{"compound": "AlxGa1−xAs (x = 0.8125)/GaP1−xSbx (x = 0.3125) heterostructure, pseudomorphic on GaAs(001)", "method": "HSE06 + SOC", "remark": "the electron barrier from the first layer into the second and hole barrier from the first layer into the second missed their lab checks", "electron barrier from the first layer into the second [eV]": 0.174}
{"compound": "BaLa2CoS5", "space_group": "I4/mcm", "method": "HSE06", "calculated band gap [eV]": 2.45}
{"compound": "orthorhombic Au1 Mg1 Sr1 Zn2", "space_group": "Imm2, No. 44", "system": "197Au Mössbauer spectrum", "method": "r2SCAN", "quadrupole splitting (Au) [mm/s]": -1.80, "field gradient Vzz (Au) [×10²¹ V/m²]": -15.7, "field gradient's asymmetry (Au)": 0.72}
{"compound": "hexagonal C1 Si1", "space_group": "P6_3mc, No. 186", "system": "electrons", "method": "r²SCAN + SOC", "Seebeck coefficient at 300 K (doping 1e+18 per cm³) [μV/K]": -490, "Seebeck coefficient at 300 K (doping 1e+19 per cm³) [μV/K]": -295, "Seebeck coefficient at 300 K (doping 1e+20 per cm³) [μV/K]": -122, "Seebeck coefficient at 300 K (doping 1e+21 per cm³) [μV/K]": -32}
{"compound": "tetragonal ordered Cs0.5K0.5ClF", "space_group": "I4mm, No. 107", "method": "r²SCAN shifted to the HSE06 gap", "Abbe number": 26}
{"compound": "monoclinic C6H18Cl4MnN2", "space_group": "P2_1/c, No. 14", "method": "r²SCAN + SOC", "magnetic anisotropy energy [meV per magnetic atom]": 0.0098}
{"compound": "monoclinic AlNbO4", "system": "vanadium atom occupying a niobium lattice site, in the growth that favours it most", "method": "r²SCAN with HSE06 band edges", "formation energy with Fermi level at valence band top (charge +1) [eV]": -0.55, "formation energy with Fermi level at valence band top (charge 0) [eV]": 0.30, "formation energy with Fermi level at valence band top (charge -1) [eV]": 3.91, "formation energy with Fermi level at valence band top (charge -2) [eV]": 8.80}
{"compound": "tetragonal ordered BeGe0.5Si0.5As2", "space_group": "I-4, No. 82", "system": "iron atom occupying a germanium lattice site", "method": "HSE06", "transition level above valence band (-1/-2) [eV]": 1.05, "transition level below conduction band (-1/-2) [eV]": 0.21}
{"compound": "monoclinic O5 Ta2", "space_group": "Cm, No. 8", "system": "native tantalum interstitial, in the growth that favours it most", "method": "r²SCAN with HSE06 band edges", "formation energy with Fermi level in mid gap [eV]": -1.94}
{"compound": "rhombohedral Al2 S5 Se1 Zn3", "space_group": "R3, No. 146", "method": "r2SCAN", "refractive indices for light polarised (across c)": 2.250, "refractive indices for light polarised (along c)": 2.261}
{"compound": "Ba4MgGa3", "space_group": "Pmm2", "method": "r2SCAN", "volume [Å³ per atom]": 37.1}
{"compound": "Se42Ge31Sb16As11 glass", "method": "r²SCAN with HSE06's shift", "remark": "a learned potential made the glass; this method failed a lab check: Tauc gap, between like materials", "calculated Tauc gap [eV]": 0.712}
{"compound": "scheelite-type BaWO4", "system": "hydrogen interstitial defect, in the growth that favours it most", "method": "r²SCAN with HSE06 band edges", "formation energy with Fermi level in mid gap [eV]": 1.19}
{"compound": "monoclinic Co1 Cu2 Ni8", "space_group": "C2/m, No. 12", "method": "r²SCAN + SOC", "orbital moments (spins along [0.36 0 1], Co) [μB]": 0.086}
{"compound": "cubic ordered In0.875Al0.125P", "space_group": "F-43m, No. 216", "method": "r²SCAN+rVV10 and r²SCAN", "hole polaron mass [m_e]": 0.55}
{"compound": "La6NiAu2", "space_group": "P21/c", "method": "r2SCAN", "field gradient Vzz (Ni) [×10²¹ V/m²]": 5.94, "field gradient's asymmetry (Ni)": 0.72, "quadrupole coupling size (Ni) [MHz]": 23.3, "highest NQR line (Ni) [MHz]": 12.6, "field gradient Vzz (Au) [×10²¹ V/m²]": 15.9, "field gradient's asymmetry (Au)": 0.60}